Computed values

When C$_7$H$_9$LiO$_9$S [P$\bar{1}$] is calculated with r2SCAN+rVV10, the minimum H–O interatomic distance is 0.97 Å, the minimum H–C interatomic distance is 1.08 Å, the minimum C–O interatomic distance is 1.24 Å, the NN C–C separation is 1.38 Å, the minimum O–S interatomic distance is 1.46 Å and the minimum Li–O interatomic distance is 1.98 Å. We ran r2SCAN on AgRuY$_2$ [Fm$\bar{3}$m] and found that its minimum Y–Ag interatomic distance is 3.03 Å and its minimum Y–Ru interatomic distance is 3.03 Å. When NbVSn [I4mm] is calculated with r2SCAN, the minimum Nb–V interatomic distance is 2.74 Å and the minimum Nb–Sn interatomic distance is 2.86 Å. When Ga$_2$PdBa$_2$ [C2/m] is calculated with r2SCAN, the minimum Pd–Ga interatomic distance is 2.57 Å, the minimum Ba–Ga interatomic distance is 3.34 Å and the minimum Ba–Pd interatomic distance is 3.39 Å. We ran r2SCAN on Ni$_2$CoMgC [P4/mmm] and found that its minimum Ni–C interatomic distance is 1.89 Å, its minimum Co–C interatomic distance is 1.90 Å and its minimum Mg–Co interatomic distance is 2.68 Å. When SrLaPS [R3m] is calculated with r2SCAN+rVV10, the minimum La–P interatomic distance is 2.92 Å, the minimum La–S interatomic distance is 3.04 Å and the minimum Sr–S interatomic distance is 3.07 Å. When Ca10(AsO4)6S [P-3] is calculated with r2SCAN, the minimum As–O interatomic distance is 1.68 Å, the minimum Ca–O interatomic distance is 2.32 Å and the minimum Ca–S interatomic distance is 3.00 Å. We ran r2SCAN+rVV10 on Ag2BeBr4 [No. 121] and found that its minimum Be–Br interatomic distance is 2.19 Å and its minimum Ag–Br interatomic distance is 2.67 Å. When La$_4$P$_3$Te [P6$_3$/mmc] is calculated with r2SCAN+rVV10, the minimum La–P interatomic distance is 2.93 Å and the minimum La–Te interatomic distance is 3.32 Å. We ran r2SCAN+rVV10 on Y$_2$CeRb$_3$Te$_6$ [C2/m] and found that its minimum Y–Te interatomic distance is 3.11 Å, its minimum Ce–Te interatomic distance is 3.19 Å and its minimum Rb–Te interatomic distance is 3.58 Å. We ran r2SCAN on Sc2Co3Ga4 [Fmmm] and found that its NN Co–Co separation is 2.48 Å, its minimum Co–Ga interatomic distance is 2.51 Å and its minimum Sc–Co interatomic distance is 2.90 Å. We ran r2SCAN on PdLaSbH [P3m1] and found that its minimum Pd–H interatomic distance is 1.74 Å, its minimum La–H interatomic distance is 2.66 Å and its minimum Pd–Sb interatomic distance is 2.67 Å. We ran r2SCAN+rVV10 on Bi$_2$Nb [I4/mcm] and found that its NN Nb–Nb separation is 2.97 Å and its minimum Nb–Bi interatomic distance is 3.04 Å. We ran r2SCAN+rVV10 on SrBr$_2$·2H$_2$O [C2/m] and found that its minimum O–H interatomic distance is 0.97 Å, its minimum H–Br interatomic distance is 2.37 Å and its minimum Sr–O interatomic distance is 2.47 Å. When Ru$_2$BaO$_8$ [C2/m] is calculated with r2SCAN, the minimum Ru–O interatomic distance is 1.72 Å and the minimum Ba–O interatomic distance is 2.74 Å. When RbYN$_4$H$_8$ [C2/c] is calculated with r2SCAN, the minimum N–H interatomic distance is 1.02 Å, the minimum Y–N interatomic distance is 2.36 Å and the minimum Rb–N interatomic distance is 3.04 Å. When PaTlCsBr$_6$ [P$\bar{3}$1c] is calculated with r2SCAN+rVV10, the minimum Pa–Br interatomic distance is 2.80 Å, the minimum Tl–Br interatomic distance is 3.32 Å and the minimum Cs–Br interatomic distance is 3.63 Å. We ran r2SCAN+rVV10 on Ba$_6$S$_5$Cl [C2/m] and found that its minimum Ba–S interatomic distance is 3.10 Å and its minimum Ba–Cl interatomic distance is 3.26 Å. We ran r2SCAN+rVV10 on Ba$_2$HI$_2$F [P$\bar{4}$m2] and found that its minimum Ba–F interatomic distance is 2.69 Å, its minimum Ba–H interatomic distance is 2.69 Å and its minimum H–I interatomic distance is 3.54 Å. When HoCo6Ge6 [No. 191] is calculated with r2SCAN, the NN Ge–Ge separation is 2.41 Å, the minimum Co–Ge interatomic distance is 2.43 Å and the minimum Ho–Ge interatomic distance is 2.68 Å. We ran r2SCAN+rVV10 on BaPdP2 [Amm2] and found that its NN P–P separation is 2.13 Å, its minimum Pd–P interatomic distance is 2.34 Å and its minimum Ba–P interatomic distance is 3.32 Å. We ran r2SCAN+rVV10 on C$_{10}$H$_6$N$_4$O$_4$ [P2$_1$/c] and found that its minimum C–H interatomic distance is 1.08 Å, its minimum O–N interatomic distance is 1.22 Å and its minimum C–N interatomic distance is 1.33 Å. When TiNbAl2 [I-4m2] is calculated with r2SCAN, the minimum Nb–Al interatomic distance is 2.74 Å and the minimum Ti–Al interatomic distance is 2.74 Å. We ran r2SCAN on Sn$_4$Au$_3$AgSr$_2$ [P$\bar{4}$m2] and found that its minimum Au–Sn interatomic distance is 2.68 Å, its minimum Ag–Sn interatomic distance is 2.77 Å and its minimum Sr–Sn interatomic distance is 3.55 Å. When Na2AuF8 [C2/m] is calculated with r2SCAN, the minimum Au–F interatomic distance is 1.90 Å, the NN F–F separation is 2.00 Å and the minimum Na–F interatomic distance is 2.25 Å. We ran r2SCAN on Mg$_{23}$Th$_6$ [Fm$\bar{3}$m] and found that its NN Mg–Mg separation is 2.92 Å and its minimum Th–Mg interatomic distance is 3.46 Å. When Fe5Al3B2 [P4/mbm] is calculated with r2SCAN, the minimum Fe–B interatomic distance is 2.04 Å, the minimum Al–B interatomic distance is 2.43 Å and the minimum Fe–Al interatomic distance is 2.44 Å. We ran r2SCAN+rVV10 on Ba$_6$SbI$_5$ [C2/m] and found that its minimum Ba–Sb interatomic distance is 3.36 Å and its minimum Ba–I interatomic distance is 3.48 Å. When C$_{16}$H$_{16}$N$_4$O$_4$ [P$\bar{1}$] is calculated with r2SCAN+rVV10, the minimum H–N interatomic distance is 1.02 Å, the minimum C–H interatomic distance is 1.08 Å, the minimum C–O interatomic distance is 1.26 Å, the minimum C–N interatomic distance is 1.32 Å and the NN C–C separation is 1.38 Å. When Fe$_3$Ge$_2$O$_8$ [P2$_1$/c] is calculated with r2SCAN+U, the minimum Ge–O interatomic distance is 1.73 Å and the minimum Fe–O interatomic distance is 1.97 Å. When CuMgH$_3$ [Ama2] is calculated with r2SCAN, the minimum Cu–H interatomic distance is 1.60 Å and the minimum Mg–H interatomic distance is 1.91 Å. We ran r2SCAN on ZnPtRh$_2$ [Cm] and found that its NN Rh–Rh separation is 2.65 Å and its minimum Pt–Zn interatomic distance is 2.67 Å.